Simulation summary

## AsCo$_{4}$Ge$_{3}$La$_{2}$ in P4mm, neutral Ge antisite on the Co site (next to 2 As and 2 Ge), 30-atom simulation cell, with respect to the elemental phases
DFT-r2SCAN results
ΔE$_{f}$: 1.45 eV

## Ba$_{2}$NaO$_{9}$Ta$_{3}$ in P$\bar{3}$m1, neutral Ta monovacancy (site 1 of 2), 30-atom simulation cell, with respect to the elemental phases
DFT-PBEsol results
ΔE$_{f}$: 5.71 eV

## ordered Sn$_{0.5}$Ge$_{0.5}$S$_{0.25}$Te$_{0.75}$ in R3m, neutral Ge monovacancy (next to 3 S and 3 Te), 32-atom simulation cell, with respect to the elemental phases
r2SCAN+rVV10 results
ΔE$_{f}$: 0.14 eV

## PbSe$_{2}$Sn in P$\bar{1}$, neutral Se monovacancy (next to 4 Pb and 2 Sn), 32-atom simulation cell, with respect to the elemental phases
DFT-r2SCAN results
remark: doubtful
ΔE$_{f}$: 2.28 eV

## Ba$_{4}$C$_{2}$CuNaO$_{10}$ in I$\bar{4}$2m, neutral O self-interstitial, 36-atom simulation cell, with respect to the elemental phases
SCAN+rVV10 results
remark: doubtful: it includes the strain energy of another functional's geometry
ΔE$_{f}$: 0.81 eV

## ordered In$_{0.5}$Ga$_{0.125}$Al$_{0.375}$N in Pm, neutral Ga antisite on the In site (site 4 of 4), 32-atom simulation cell, with respect to the elemental phases
TM results
remark: doubtful: it includes the strain energy of another functional's geometry
ΔE$_{f}$: -1.34 eV

## Zr3S4Te2 in P3m1, neutral Zr vacancy (site 3 of 3), 36-atom cell, from the pure elements
rVV10 results
remark: doubtful: the cell, or its vacuum, may be too small for this result
ΔE$_{f}$: 4.47 eV

## GaPt$_{2}$Ti in Pmmn, neutral Ga antisite on the Ti site, 32-atom simulation cell, with respect to the elemental phases
DFT-PBEsol results
ΔE$_{f}$: 1.58 eV

## Ba$_{2}$O$_{7}$Ta$_{2}$ in Cmcm, neutral Ba monovacancy (6-fold site), 44-atom simulation cell, with respect to the elemental phases
DFT-HSE06 results
remark: doubtful: it includes the strain energy of another functional's geometry
ΔE$_{f}$: 11.45 eV

## CoCr$_{8}$ in I4/mmm, neutral C at an interstitial site, 27-atom supercell, Co-rich conditions
DFT-r2SCAN results
remark: doubtful
ΔE$_{f}$: 0.68 eV

## ordered Mg$_{0.875}$Zn$_{0.125}$ in P3m1, neutral Zn monovacancy, 72-atom supercell, Mg-rich conditions
SevenNet-l3i5 (machine-learned potential) results
ΔE$_{f}$: 0.71 eV

## Ru2CoCu2Al5 in P4mm, neutral Co-on-Cu antisite (next to 8 Al, 5 Cu and 1 Ru), 40-atom cell, from the pure elements
mBEEF results
remark: doubtful: it includes the strain energy of another functional's geometry
ΔE$_{f}$: -0.38 eV

## CrPt$_{3}$Si$_{4}$Y$_{2}$ in P$\bar{4}$m2, neutral Pt monovacancy (5-fold site), 30-atom simulation cell, with respect to the elemental phases
r2SCAN+rVV10 results
ΔE$_{f}$: 3.00 eV

## Cr$_{4}$MoPt in F$\bar{4}$3m, neutral Mo antisite on the Pt site, 24-atom simulation cell, with respect to the elemental phases
DFT-HSE06 results
remark: doubtful: it includes the strain energy of another functional's geometry
ΔE$_{f}$: 0.61 eV

## Pt4Pd3Ni in C2/m, neutral Ni-on-Pd antisite (next to 2 Ni, 2 Pd and 8 Pt), 32-atom cell, from the pure elements
DFT-PBEsol results
ΔE$_{f}$: -0.03 eV

## Hf$_{2}$IrO$_{8}$W in Cmm2, neutral Hf monovacancy (site 2 of 2), 24-atom simulation cell, with respect to the elemental phases
DFT-PBEsol results
ΔE$_{f}$: 7.32 eV

## TiMo2Si2C5 in R3m, neutral Mo vacancy (site 2 of 2), 40-atom cell, from the pure elements
PET-OMat-S (machine-learned potential) results
ΔE$_{f}$: 2.54 eV

## ordered Cd$_{0.25}$Zn$_{0.75}$S$_{0.75}$Se$_{0.25}$ in Pma2, neutral Se monovacancy, 32-atom simulation cell, with respect to the elemental phases
vdW-DF3-opt1 results
remark: doubtful: it includes the strain energy of another functional's geometry
ΔE$_{f}$: 2.92 eV

## CdHg$_{2}$S$_{3}$ in Cm, neutral Hg antisite on the Cd site, 30-atom simulation cell, with respect to the elemental phases
DFT-r2SCAN results
remark: doubtful: it includes the strain energy of another functional's geometry
ΔE$_{f}$: 1.21 eV

## Ca$_{4}$GaSb in P4/mmm, neutral Sb monovacancy, 24-atom simulation cell, with respect to the elemental phases
r2SCAN+SOC results
ΔE$_{f}$: 4.16 eV

## ordered Sc$_{0.4}$Ga$_{0.2}$Al$_{0.4}$N in R$\bar{3}$m, neutral Al antisite on the Ga site, 40-atom simulation cell, with respect to the elemental phases
PET-OMAD-S+D3(BJ) (machine-learned potential) results
ΔE$_{f}$: -2.33 eV

## STeW, neutral W monovacancy (12-fold site) in a sheet, 36-atom simulation cell, with respect to the elemental phases
DFT-PBEsol results
ΔE$_{f}$: 3.94 eV

## ordered CdS$_{0.625}$Se$_{0.125}$Te$_{0.25}$ in Pmm2, neutral Cd monovacancy (site 1 of 6), 32-atom simulation cell, with respect to the elemental phases
DFT-r2SCAN results
remark: doubtful
ΔE$_{f}$: 3.13 eV

## IrMg$_{6}$ in Cmcm, neutral Ir monovacancy, 42-atom supercell, Ir-rich conditions
DFT-HSE06 results
remark: doubtful: it includes the strain energy of another functional's geometry
ΔE$_{f}$: 2.06 eV